DFT results

formula, symmetry, system, functional, remark, result
WMoS₂Se₂, Pm, "isolated sheet, 1L nanosheet", r2SCAN+D3(BJ), -, CBM depth below vacuum 4.04 eV
PtAgCuIn, Pmmm, "substitutional Au impurity at the Pt site (Au_Pt), 12.5% Au-doped", PBE, -, DOS within ~0.4 eV of EF 0.367 states/eV per atom
Al6As2PSb3, P31m, "neutral P-on-Al antisite (next to 1 As and 3 Sb), 36-atom cell", HSE06, doubtful, net spin magnetic moment per cell 0.000 Bohr magnetons
Ir3Ru, Imm2, -, PET-OMAD-S (machine-learned potential), -, V/N 13.8 Å^3/atom
Ta₂BP(112̄0), R3̄m, 6.7 Å thick film, r2SCAN, -, DOS within ~0.2 eV of EF 0.469 states/eV per atom
In4NSb3, P-4m2, "Cd substituting for In (next to 2 N), 12.5% Cd", PBEsol, -, lattice parameter c 12.37 Å; average distance from the impurity site to the 2 nearest atoms 2.460 Å; change in average atomic volume -0.611 %
lead(II) oxide (PbO), P4/nmm, "isolated sheet, 4 layers thick", r2SCAN+rVV10, -, ionisation energy 4.35 eV
ordered PbS₀.₄Se₀.₆, C2/m, "neutral Se vacancy (V_Se) (site 2 of 2), 30-atom host supercell", r2SCAN, -, average outward displacement of the defect's nearest neighbors -0.076 Å; greatest distance moved by any host atom 0.100 Å
TiNbN2, I41/amd, "(001) surface, 4.3 Å film", PBEsol, -, WF 2.96 eV
ZrSn3S8, C2/m, "sheet, 1 layer", PBE0@PBE, -, computed Eg (direct) 2.965 eV
ZrTa(010), Cmmm, 9.5 Å thick film, PBE, doubtful: it includes the strain energy of another functional's geometry, surface energy 1.58 J m⁻²
Ca3P2O8, R-3m, "neutral Ca vacancy (10-fold site), 52-atom cell, from the pure elements", PBEsol, -, formation energy 9.17 eV
Ni2GeSi, P21/m, "(010) surface, 3.4 Å film", PBE, -, average nearest-neighbor distance ⟨dNN⟩ 2.257 Å; extent of the slab's atomic coordinates along the surface normal 3.102 Å; shortest nearest-neighbor distance 2.215 Å
matlockite-type PbFBr(100), -, 10.4 Å thick film, HSE06@PBE, -, CBM depth below vacuum 3.00 eV
Li₄CdP₂(112̄0), R3̄m, 4.4 Å thick film, PBE, -, computed energy gap 1.35 eV
ordered In₀.₅Ga₀.₅N, R3m, "substitutional Ge impurity at the Ga site (Ge_Ga), sublattice concentration 1/7", LDA, doubtful: it includes the strain energy of another functional's geometry, substitution energy 1.07 eV
B₂NP(112̄0), P3m1, 5.8 Å thick film, PBE, -, ionisation energy 5.27 eV
ordered InP₀.₄As₀.₆(112̄0), R3m, 6.4 Å thick film, PBEsol, -, ionisation energy 5.02 eV
lithium indium telluride (LiInTe₂), P3m1, "(112̄0) facet, 4.5 Å thick film", PBEsol, -, average nearest-neighbor distance ⟨dNN⟩ 2.678 Å; extent of the slab's atomic coordinates along the surface normal 3.199 Å; shortest nearest-neighbor distance 2.641 Å
Laves phase CsBi₂, Fd3̄m, "neutral Cs vacancy (V_Cs), 24-atom host supercell", r2SCAN, doubtful, DOS within ~0.4 eV of EF 0.362 states/eV per atom
ordered GaSe₀.₅S₀.₅, -, "neutral Ga-on-Se antisite (Ga_Se) in a sheet, 32-atom host supercell", revTPSS, doubtful, WF 5.16 eV
W₂MoSi₆, C2/m, -, r2SCAN, -, cell length a 8.442 Å; lattice parameter b 3.208 Å; lattice parameter c 9.627 Å
MgZnO2, R-3m, "neutral Mg vacancy, 28-atom cell", PBEsol, -, average outward displacement of the defect's nearest neighbors 0.179 Å; greatest distance moved by any host atom 0.183 Å
Cd2ZnTe3, P3m1, "(11-20) surface, 4.6 Å film", HSE06@PBE, -, ionisation energy 5.90 eV